DFT results

Compound  Space group  System  Theory  Remark  Result
α-GeTe  R3m  +0.5% uniaxial strain along [11-20]  GGA-PBEsol  -  strain energy per atom 0.143 meV atom⁻¹; uniaxial stress (tension positive) 0.385 GPa
Fe6CoPdNi2  P4mm  +3% uniaxial strain along [100], other dimensions held  PET-OMat-S (machine-learned potential)  -  strain energy per atom 6.620 meV atom⁻¹; uniaxial stress (tension positive) 5.734 GPa
SnGe$_2$N$_4$  R3m, no. 160  (0001) plane strained biaxially by +1.6%  PET-MAD-S 1.6 (machine-learned potential)  -  strain energy per atom 8.352 meV atom⁻¹; average in-plane normal stress (+ tensile, − compressive) 7.394 GPa
Cd$_2$ZnS$_2$Se  P3m1, no. 156  under +4.5% shear between [0001] and [1$\bar{1}$00]  PET-OMat-S (machine-learned potential)  -  strain energy per atom 2.775 meV atom⁻¹; shear component of the stress tensor 0.780 GPa
MoSSe  -  sheet, -2% biaxial strain in its plane  GGA-PBEsol  -  strain energy per atom 12.66 meV atom⁻¹; mean normal membrane stress (tension positive) -3.396 N/m
BaCaSn$_2$O$_6$  P4/mmm, no. 123  (001) plane strained biaxially by -0.8%  DFT-LDA  -  strain energy per atom 2.251 meV atom⁻¹; average in-plane normal stress (+ tensile, − compressive) -3.123 GPa
Bi$_3$AsSe$_6$  -  two-dimensional (2D) nanosheet, +4.8% uniaxial strain along the shortest lattice vector  GGA-PBE  -  strain energy per atom 11.86 meV atom⁻¹; uniaxial stress (tension positive) 2.735 N/m
ordered GaAs$_{0.5}$Sb$_{0.5}$  P3m1, no. 156  (0001) plane strained biaxially by +2%  r2SCANh  doubtful: it includes the strain energy of another functional's geometry  strain energy per atom 19.71 meV atom⁻¹
In$_5$GaN$_6$  P3m1, no. 156  (0001) plane strained biaxially by +3%  GFN1-xTB (tight binding)  -  strain energy per atom 12.13 meV atom⁻¹; average in-plane normal stress (+ tensile, − compressive) 3.795 GPa
Mg$_3$Au  P6$_3$/mmc, no. 194  (0001) plane strained biaxially by -0.8%  SevenNet-l3i5 (machine-learned potential)  -  strain energy per atom 0.968 meV atom⁻¹; average in-plane normal stress (+ tensile, − compressive) -0.962 GPa
Na$_3$H$_6$TaO$_7$  R3, no. 146  under biaxial strain of +2.4% in the (0001) plane, other dimensions fixed  GGA-PBE  -  strain energy per atom 2.193 meV atom⁻¹; average in-plane normal stress (+ tensile, − compressive) 1.631 GPa
HfFe$_6$Ga$_6$  Immm, no. 71  (001) plane strained biaxially by +1.5%  PET-OMat-S (machine-learned potential)  -  strain energy per atom 4.954 meV atom⁻¹; average in-plane normal stress (+ tensile, − compressive) 3.722 GPa
MgZnAl$_4$O$_8$  F$\bar{4}$3m, no. 216  under uniaxial strain of -3% in the [001] direction, other dimensions fixed  MACE-MPA-0 (machine-learned potential)  -  strain energy per atom 7.858 meV atom⁻¹; uniaxial stress (tension positive) -8.708 GPa
Ba2AlTaO6  P4/mmm  +1% biaxial strain in the (001) plane  MACE-MPA-0 (machine-learned potential)  -  strain energy per atom 2.246 meV atom⁻¹; average in-plane normal stress (+ tensile, − compressive) 2.654 GPa
ordered W$_{0.5}$Mo$_{0.5}$O$_3$  Pmm2, no. 25  (001) plane strained biaxially by -2.4%  GGA-PBE  doubtful  strain energy per atom 19.79 meV atom⁻¹
Al$_3$Ta$_3$N$_8$  Pm, no. 6  (001) plane strained biaxially by -1.5%  GGA-PBEsol  -  strain energy per atom 4.444 meV atom⁻¹; average in-plane normal stress (+ tensile, − compressive) -3.575 GPa
HgGeO3  R32, no. 155  -3% equibiaxial strain in (0001)  PET-MAD-S 1.6 (machine-learned potential)  -  strain energy per atom 27.85 meV atom⁻¹; average in-plane normal stress (+ tensile, − compressive) -12.74 GPa
Ba$_2$InSbSe$_5$  Cmc2$_1$, no. 36  uniaxially strained by +1.5% along [001]  SevenNet-0+D3(BJ) (machine-learned potential)  -  strain energy per atom 0.551 meV atom⁻¹; uniaxial stress (tension positive) 0.389 GPa
SnSi$_5$C$_4$Ge$_2$  P3m1, no. 156  (10$\bar{1}$0) plane strained biaxially by +3%  PET-MAD-S 1.6 (machine-learned potential)  -  strain energy per atom 21.96 meV atom⁻¹; average in-plane normal stress (+ tensile, − compressive) 7.750 GPa
InGaPSb  Pmm2, no. 25  (001) plane strained biaxially by -1.6%  GGA-PBE  -  strain energy per atom 4.003 meV atom⁻¹; average in-plane normal stress (+ tensile, − compressive) -1.389 GPa
ordered ZnSe$_{0.5}$Te$_{0.5}$  P3m1, no. 156  (11$\bar{2}$0) plane strained biaxially by -0.5%  PBEsol+U  -  strain energy per atom 0.494 meV atom⁻¹; average in-plane normal stress (+ tensile, − compressive) -0.523 GPa
SiO$_2$  Pna2$_1$, no. 33  uniaxially strained by +3.6% along [010]  non-SCC DFTB (tight binding)  -  strain energy per atom 2.697 meV atom⁻¹; uniaxial stress (tension positive) 1.734 GPa
WS$_2$  -  two-dimensional (2D) nanosheet, isotropic in-plane strain of +1%  CHGNet 0.3.0+D3(BJ) (machine-learned potential)  -  strain energy per atom 3.482 meV atom⁻¹; mean normal membrane stress (tension positive) 1.679 N/m
CsCl-type TiCo  -  under uniaxial strain of -2.25% in the [111] direction, other dimensions fixed  PET-OMat-S (machine-learned potential)  -  strain energy per atom 5.346 meV atom⁻¹; uniaxial stress (tension positive) -5.798 GPa
ordered In$_{0.75}$Ga$_{0.25}$Sb  P3m1, no. 156  (0001) plane strained biaxially by +1.5%  PET-MAD-S 1.6 (machine-learned potential)  -  strain energy per atom 4.354 meV atom⁻¹; average in-plane normal stress (+ tensile, − compressive) 1.365 GPa
CrMnSi2  P21  +2% uniaxial strain along [010]  SevenNet-l3i5 (machine-learned potential)  -  strain energy per atom 2.864 meV atom⁻¹; uniaxial stress (tension positive) 3.834 GPa
Ge2BiSbS5  Cm  -0.5% uniaxial strain along [001]  PET-OMat-S (machine-learned potential)  -  strain energy per atom 1.628 meV atom⁻¹; uniaxial stress (tension positive) 0.841 GPa
LuFe6Ge3Si3  P-6m2  +2.4% uniaxial strain along [0001], other dimensions held  GGA-PBEsol  doubtful  strain energy per atom 7.113 meV atom⁻¹
Re$_3$N  P$\bar{6}$m2, no. 187  (11$\bar{2}$0) plane strained biaxially by +3%  PET-OMAD-S (machine-learned potential)  -  strain energy per atom 47.18 meV atom⁻¹; average in-plane normal stress (+ tensile, − compressive) 20.07 GPa
ordered Cd$_{0.5}$Mg$_{0.5}$Cl$_2$  -  two-dimensional (2D) nanosheet, isotropic in-plane strain of +1.6%  GGA-PBE  -  strain energy per atom 1.848 meV atom⁻¹; mean normal membrane stress (tension positive) 0.654 N/m
ordered Ge$_{0.9}$Si$_{0.1}$  R3m, no. 160  under uniaxial strain of +2% in the [11$\bar{2}$0] direction, other dimensions fixed  MACE-MPA-0 (machine-learned potential)  -  strain energy per atom 3.808 meV atom⁻¹; uniaxial stress (tension positive) 2.584 GPa
SnGe$_3$Si$_2$N$_8$  Pm, no. 6  (001) plane strained biaxially by +0.5%  DFT-LDA  -  strain energy per atom 0.544 meV atom⁻¹; average in-plane normal stress (+ tensile, − compressive) 1.498 GPa